At the PET-OMat-S (machine-learned potential) level, TaMnSi4 (C2/m) (remark: without LO-TO splitting) shows a highest zone-center phonon frequency of 428 cm-1.

At the DFT-PBEsol level, the (110) surface of MnPtSb (F-43m) (8.7 Å film) shows a surface energy of 1.22 J/m2.

At the DFT-PBEsol level, MgPt2Al (P21) shows a density of states within about 0.2 eV of the Fermi level of 0.409 states/eV per atom.

According to MACE-MPA-0 (machine-learned potential), Sb substituting for Mo in TaMoS2Se2 (P-6m2) (under -3% of biaxial strain in the (0001) plane (on the ordered crystal's own axes), 1 in 4) (remark: doubtful: it includes the strain energy of another functional's geometry) has a substitution energy of 5.51 eV.